First-principles data

TM predicts that SbP (C2/m) (at 0.5 GPa) has a density of states within about 0.2 eV of the Fermi energy of 0.216 states/eV per atom and an avg. Fermi velocity v$_{F}$ of 10.12 10⁵ m/s. DFT-PBEsol predicts that cubic VSi (Fm$\bar{3}$m) has a density of states within about 0.2 eV of the Fermi energy of 0.980 states/eV per atom, an avg. Fermi velocity v$_{F}$ of 3.587 10⁵ m/s and an E − E(P213) of 491.3 meV per atom. DFT (LDA) gives hexagonal ZrOTe (P6$_{3}$mc) a density of states within about 0.2 eV of the Fermi energy of 0.324 states/eV per atom. DFT-PBEsol gives tetragonal Ga$_{6}$CoCa (P4/mmm) a density of states within about 0.2 eV of the Fermi energy of 0.388 states/eV per atom. WC predicts that tetragonal TaW$_{5}$ (P4/mmm) has a density of states within about 0.2 eV of the Fermi energy of 0.410 states/eV per atom. MS0 predicts that hexagonal GaInY$_{4}$N$_{2}$ (P$\bar{6}$m2) has a density of states within about 0.2 eV of the Fermi energy of 0.501 states/eV per atom. DFT-PBEsol gives orthorhombic TiSe (titanium(II) selenide) (Pnma) (uniaxially strained by -1.6% along [001]) a density of states within about 0.2 eV of the Fermi energy of 0.540 states/eV per atom, a strain energy of 1.515 meV per atom and an applied uniaxial stress (σ > 0 for tension) of -1.720 GPa. PBEsol+D3(BJ) gives Al4N2AsSb (P3m1) a density of states within about 0.2 eV of the Fermi energy of 0.273 states/eV per atom. DFT-PBEsol predicts that hexagonal PbZr$_{2}$P (P6$_{3}$/mmc) has a density of states within about 0.2 eV of the Fermi energy of 0.687 states/eV per atom. WC+SOC predicts that orthorhombic Ir$_{2}$Nb$_{3}$Hf$_{3}$ (Pmm2) has a density of states within about 0.2 eV of the Fermi energy of 0.849 states/eV per atom. DFT-r2SCAN predicts that hexagonal Ni$_{3}$W (P6$_{3}$/mmc) (biaxially strained by +3.6% in the (11$\bar{2}$0) plane) has a density of states within about 0.2 eV of the Fermi energy of 0.837 states/eV per atom, a strain energy of 39.42 meV per atom and a half-trace of the in-plane stress tensor (compression negative) of 14.93 GPa. DFT (LDA) gives ZrGa2-type Al$_{2}$Ti (under 6 GPa pressure) a density of states within about 0.2 eV of the Fermi energy of 0.430 states/eV per atom.